Simulation summary

According to BEEF-vdW, RuMoNbTi (F-43m) has a formation energy per atom of -0.3 eV atom⁻¹.